At the r2SCAN level, Pd8CuAu3 (P1) shows a magnetisation μ<sub>0M</sub> of 0.090 T and a spin polarization ratio at the Fermi level of -46 %.
At the r2SCAN level, Ge<sub>4</sub>Hf<sub>3</sub>Y<sub>2</sub> (P4<sub>1</sub>2<sub>1</sub>2, tetragonal) shows a magnetisation μ<sub>0M</sub> of 0.016 T and a spin polarization ratio at the Fermi level of 1 %.
According to r2SCAN, Ba6Co2ON6 (R-3) has a magnetisation μ<sub>0M</sub> of 0.22 T and a spin polarization ratio at the Fermi level of 97 %.
According to r2SCAN+U, C<sub>4</sub>NaNi<sub>3</sub>O<sub>12</sub> (R32, rhombohedral) has a magnetisation μ<sub>0M</sub> of 0.30 T and a spin polarization ratio at the Fermi level of 100 %.
According to r2SCAN, L11 CoPt (R-3m, rhombohedral) has a magnetisation μ<sub>0M</sub> of 0.97 T and a spin polarization ratio at the Fermi level of -62 %. When CoPt (L1_0, P4/mmm) is measured, the saturation magnetisation is 1.01 T (298 K).
At the r2SCAN level, α-Gd shows a magnetisation μ<sub>0M</sub> of 2.73 T and a spin polarization ratio at the Fermi level of 22 %. As measured, it has a saturation magnetisation of 2.589 T (0 K).
According to r2SCAN, Cu<sub>2</sub>Hf<sub>3</sub>Zn<sub>7</sub> (R-3m, rhombohedral) has a magnetisation μ<sub>0M</sub> of 0.13 T and a spin polarization ratio at the Fermi level of -13 %.
At the r2SCAN+U+rVV10 level, Cl<sub>8</sub>CrCsGe<sub>2</sub> (P-3, trigonal) shows a magnetisation μ<sub>0M</sub> of 0.11 T.
According to r2SCAN, Fe<sub>2</sub>GaNi<sub>2</sub> (R-3m, rhombohedral) has a magnetisation μ<sub>0M</sub> of 1.33 T and a spin polarization ratio at the Fermi level of -63 %.
According to r2SCAN, Fe<sub>3</sub>RhSb<sub>8</sub> (P2/m, monoclinic) has a magnetisation μ<sub>0M</sub> of 0.054 T and a spin polarization ratio at the Fermi level of 14 %.
According to r2SCAN+U, CuMnWO6 (P42nm) has a magnetisation μ<sub>0M</sub> of 0.25 T.
According to r2SCAN, Au<sub>4</sub>TaTi (P4/mmm, tetragonal) has a magnetisation μ<sub>0M</sub> of 0.12 T and a spin polarization ratio at the Fermi level of 1 %.
According to r2SCAN+U, CaFe<sub>7</sub>MnO<sub>24</sub>Sr<sub>7</sub> (R3m, rhombohedral) has a magnetisation μ<sub>0M</sub> of 0.80 T and a spin polarization ratio at the Fermi level of 72 %.
At the r2SCAN level, Cu9V4O18Cl2 (P-1) shows a magnetisation μ<sub>0M</sub> of 0.079 T.
At the r2SCAN level, IrPd<sub>7</sub>Pt<sub>4</sub> (P-3m1, trigonal) shows a magnetisation μ<sub>0M</sub> of 0.12 T and a spin polarization ratio at the Fermi level of -24 %.
At the r2SCAN level, CrMn<sub>3</sub>Nb<sub>2</sub> (R-3m, rhombohedral) shows a magnetisation μ<sub>0M</sub> of 0.64 T and a spin polarization ratio at the Fermi level of 48 %.